First-principles data

TaHfSe4 in P2/m, no. 10, two-dimensional crystal, layer count 1 by r²SCAN+D3(BJ)-ATM (remark: doubtful) → density of states within about 0.2 eV of the Fermi energy 0.379 states/eV per atom
Al2MgO4 in R3m, no. 160, substitutional fluorine on the oxygen site (site 2 of 4), substituted fraction x = 1/16 by DFT-PBE → substitution energy E_sub 2.63 eV